Calculated properties

Compound & Symmetry & System & Theory & Remark & Result \\
\hline
Y$_{3}$InN$_{2}$ (yttrium indium nitride) & P6$_{3}$/mmc, no. 194 & at 16 GPa & r2SCAN & - & DOS within ~0.4 eV of E$_{F}$ 0.319 states/eV per atom \\
In$_{4}$SnSe$_{8}$ (indium tin selenide) & R3m, no. 160 & +3% uniaxial strain along [1-100] & LDA & - & DOS within ~0.4 eV of E$_{F}$ 0.378 states/eV per atom \\
Nb$_{11}$W intermetallic & Immm, no. 71 & -1.5% uniaxial strain along [010] & HSE06 & - & DOS within ~0.4 eV of E$_{F}$ 1.092 states/eV per atom \\
Ta4MoRuC2N4 & Cm & +1.5% biaxial strain in the (001) plane, other dimensions held & optPBE-vdW & - & DOS within ~0.4 eV of E$_{F}$ 0.451 states/eV per atom; E(ε) − E(0) 8.372 meV atom⁻¹; mean in-plane normal stress in the tension-positive convention 7.700 GPa \\
Ti4Ir2Si3Ge & Cm & - & PBEsol & - & DOS within ~0.4 eV of E$_{F}$ 0.562 states/eV per atom; ΔE vs. Amm2 order -0.432 meV atom⁻¹ \\
TiWAl$_{10}$ intermetallic & P312, no. 149 & +0.5% biaxial strain in the (0001) plane & rVV10 & - & DOS within ~0.4 eV of E$_{F}$ 0.511 states/eV per atom; spin polarisation in the vicinity of the Fermi level -1.01 % \\
Hf$_{4}$NbS$_{8}$Te$_{2}$ & P3m1, no. 156 & +2% uniaxial strain along [11-20], other dimensions held & r2SCAN+rVV10 & - & DOS within ~0.4 eV of E$_{F}$ 0.290 states/eV per atom; E(ε) − E(0) 3.572 meV atom⁻¹; longitudinal stress in uniaxial tension (+) or compression (−) 2.474 GPa \\
LuTi$_{3}$N$_{4}$ (lutetium titanium nitride) & P6$_{3}$/mmc, no. 194 & - & BEEF-vdW & - & DOS within ~0.4 eV of E$_{F}$ 0.372 states/eV per atom \\
Zr$_{8}$In$_{4}$Zn$_{3}$Ga intermetallic & I4/mmm, no. 139 & - & vdW-DF2 & - & DOS within ~0.4 eV of E$_{F}$ 0.729 states/eV per atom \\
C$_{6}$I$_{2}$N$_{4}$Te$_{2}$ & P2$_{1}$/c, no. 14 & at 6 GPa & r2SCAN+D3(BJ) & - & DOS within ~0.4 eV of E$_{F}$ 0.177 states/eV per atom \\
HfTi$_{2}$Zn$_{2}$Al$_{2}$ intermetallic & C2/m, no. 12 & +2.25% biaxial strain in the (001) plane, other dimensions held & HSE06 & - & DOS within ~0.4 eV of E$_{F}$ 0.523 states/eV per atom; E(ε) − E(0) 13.42 meV atom⁻¹; mean in-plane normal stress in the tension-positive convention 5.536 GPa \\
CoPtAl$_{2}$ intermetallic & P2$_{1}$, no. 4 & - & HSE06 & - & DOS within ~0.4 eV of E$_{F}$ 0.185 states/eV per atom; spin polarisation in the vicinity of the Fermi level -27.91 %; highest spin magnetic moment among all atomic sites 1.469 μ_B \\
NpMn2Si2 & P4/mmm & - & PBEsol & - & DOS within ~0.4 eV of E$_{F}$ 1.653 states/eV per atom; spin polarisation in the vicinity of the Fermi level 3.44 %; highest spin magnetic moment among all atomic sites 3.258 μ_B \\
Fe5Pd6Ge & Immm & on the lattice of Fe5Ni6Ge & r2SCAN & - & DOS within ~0.4 eV of E$_{F}$ 0.483 states/eV per atom; spin polarisation in the vicinity of the Fermi level -47.28 %; highest spin magnetic moment among all atomic sites 2.941 μ_B \\
La$_{5}$Cd$_{2}$Sn intermetallic & I4/mcm, no. 140 & -1.2% biaxial strain in the (001) plane & HSE12s & - & DOS within ~0.4 eV of E$_{F}$ 1.082 states/eV per atom; E(ε) − E(0) 1.772 meV atom⁻¹; mean in-plane normal stress in the tension-positive convention -0.687 GPa \\
Au$_{5}$Ni$_{4}$ intermetallic & C2/m, no. 12 & spins alternating (010) planes & PBEsol & doubtful & DOS within ~0.4 eV of E$_{F}$ 1.613 states/eV per atom \\
UTcC$_{2}$ (uranium technetium carbide) & Pnma, no. 62 & +1.5% shear strain between [001] and [100] & PBEsol & - & DOS within ~0.4 eV of E$_{F}$ 1.157 states/eV per atom; E(ε) − E(0) 1.235 meV atom⁻¹; shear stress component 2.281 GPa \\
AlB$_{5}$N$_{3}$P$_{3}$ & Cm, no. 8 & - & MS-B86bl & - & DOS within ~0.4 eV of E$_{F}$ 0.124 states/eV per atom \\
Ni$_{5}$AgIn$_{9}$ intermetallic & P31m, no. 157 & -1% biaxial strain in the (0001) plane & HSE06 & - & DOS within ~0.4 eV of E$_{F}$ 0.223 states/eV per atom; mean in-plane normal stress in the tension-positive convention -2.155 GPa \\
TiAlO3 & Pnma & - & vdW-DF2 & - & DOS within ~0.4 eV of E$_{F}$ 0.396 states/eV per atom; spin polarisation in the vicinity of the Fermi level 94.11 %; highest spin magnetic moment among all atomic sites 0.908 μ_B \\
CrAu$_{3}$ intermetallic & Pm$\bar{3}$m, no. 221 & spins 120° spiral & r2SCAN & - & DOS within ~0.4 eV of E$_{F}$ 0.352 states/eV per atom; highest spin magnetic moment among all atomic sites 3.911 μ_B; energy relative to the ferromagnetically initialized state 34.47 meV per Cr atom \\
MnAl6 & Cmcm & -2.4% uniaxial strain along [010], other dimensions held & HSE06 & - & DOS within ~0.4 eV of E$_{F}$ 0.204 states/eV per atom; E(ε) − E(0) 6.415 meV atom⁻¹; longitudinal stress in uniaxial tension (+) or compression (−) -5.856 GPa \\
Mo$_{3}$VS$_{8}$ (molybdenum vanadium sulfide) & Pmm2, no. 25 & - & HSE06 & - & DOS within ~0.4 eV of E$_{F}$ 0.186 states/eV per atom \\
Nb$_{2}$WTiO$_{8}$ (niobium tungsten titanium oxide) & Cmmm, no. 65 & - & PBEsol+SOC & - & DOS within ~0.4 eV of E$_{F}$ 0.431 states/eV per atom \\
La$_{2}$NiAlO$_{6}$ (lanthanum nickel aluminum oxide) & R$\bar{3}$, no. 148 & spins ferromagnetic & PBEsol & - & DOS within ~0.4 eV of E$_{F}$ 0.230 states/eV per atom; spin polarisation in the vicinity of the Fermi level 85.58 %; highest spin magnetic moment among all atomic sites 0.775 μ_B \\
Nb$_{2}$MoAl$_{12}$ intermetallic & Cm, no. 8 & -1% uniaxial strain along [010] & r2SCAN & - & DOS within ~0.4 eV of E$_{F}$ 0.423 states/eV per atom; E(ε) − E(0) 1.098 meV atom⁻¹; longitudinal stress in uniaxial tension (+) or compression (−) -1.974 GPa \\
PtI$_{3}$ (platinum triiodide) & P321, no. 150 & - & PBEsol & - & DOS within ~0.4 eV of E$_{F}$ 0.750 states/eV per atom \\
SrAuIn intermetallic & Pnma, no. 62 & - & r2SCAN & - & DOS within ~0.4 eV of E$_{F}$ 0.463 states/eV per atom; Voigt–Reuss–Hill shear modulus 20.67 GPa; VRH Young's modulus 55.10 GPa; ν$_{H}$ 0.333; polycrystalline P-wave velocity 3.133 km s⁻¹; aggregate shear-wave velocity V$_{S}$ 1.568 km s⁻¹ \\
RbLiIrCl6 & P-31m & - & TASK & - & DOS within ~0.4 eV of E$_{F}$ 0.343 states/eV per atom \\
La2CoGa8 & P4/mmm & -2% uniaxial strain along [100] & LDA & - & DOS within ~0.4 eV of E$_{F}$ 0.427 states/eV per atom \\
C9Si7 & P3m1 & - & OFR2 & - & DOS within ~0.4 eV of E$_{F}$ 0.168 states/eV per atom \\
Y$_{4}$IrNi$_{3}$ intermetallic & I4/mmm, no. 139 & - & r2SCAN & - & DOS within ~0.4 eV of E$_{F}$ 0.599 states/eV per atom \\